Simulation summary

Within DFT-LDA, TiZrN (100) in Pmmn (d_slab = 9.5 Å) is found to have a theoretical bandgap energy of 0.00 eV.
A neutral Ti vacancy in Ti2GeN in R-3m (28-atom cell, from the pure elements) was studied in GAM (remark: doubtful: it includes the strain energy of another functional's geometry), where its formation energy equals 1.97 eV.
Aluminum substituting for cobalt in D019 Co3W (1-in-18 replacement) was studied in MACE-MPA-0 (machine-learned potential), where its substitution energy equals 0.07 eV.
A neutral manganese self-interstitial in Mn3Rb2S4 in C2/m (cell size N_atoms = 36) was studied in DFT (PBEsol) (remark: not the ground state), where its net spin magnetic moment per cell equals 61 Bohr magnetons and its maximum site-projected spin moment equals 4.193 Bohr magnetons.
Zn substituting for Cu in HfCuAl5 in P4/mmm (1 in 4) was studied in DFT (PBEsol), where its substitution energy equals 1.09 eV.
Within HSE06 hybrid DFT, IrCs2Cl4Br2 (100) in I4/mmm (d_slab = 14.8 Å) is found to have a net magnetization of 0.11 μB per atom.
Within rMS-RPBEl, ordered Sc2Te0.75Se0.25 in Amm2 (remark: doubtful: it includes the strain energy of another functional's geometry) is found to have an E_f of -0.80 eV atom⁻¹.
ZnAgAuPt in P4mm was studied in r²SCAN+SOC, where its theoretical bandgap energy equals 0.00 eV.
Within HSE06 hybrid DFT, palladium substituting for iridium in Cu4IrHf in F-43m (1-in-4 replacement) is found to have a substitution energy of -0.54 eV.
perovskite LuLaO3 was studied in DFT (PBEsol), where its atomic volume equals 14.4 Å^3/atom.
Within DFT (PBEsol), iridium substituting for niobium in cubic Laves phase Co2Nb (1-in-8 replacement) (remark: doubtful) is found to have a net spin magnetic moment per cell of 4.032 Bohr magnetons and a maximum site-projected spin moment of 0.289 Bohr magnetons.
Ni3C (11-20) in P6_322 (d_slab = 4.5 Å) was studied in r2SCAN meta-GGA, where its surface energy equals 2.48 J m⁻².
Within DFT-LDA, the neutral tellurium vacancy (site 2 of 4) in a sheet of Sb6SeTe8 (cell size N_atoms = 30) is found to have an electron affinity (EA) of 4.59 eV.
Carbon substituting for selenium in Ti5Se4 in I4/m (1-in-12 replacement) was studied in MS-B86bl, where its electronic density of states near the Fermi level (within about 0.4 eV) equals 0.764 states/eV per atom.
Within MEAM (force field), Mn27Co2 in Cm (close pair) is found to have a pair interaction energy E_int (negative values indicate attraction) of -0.460 eV.
Within r2SCAN meta-GGA, Ga2Al3BSb6 in Cm is found to have a density of 4.870 g/cm3, an average nearest-neighbor distance of 2.541 Å, a lattice parameter a of 22.10 Å, a b of 4.250 Å, a c-axis length of 7.395 Å and a β angle of the conventional unit cell of 109.2 deg.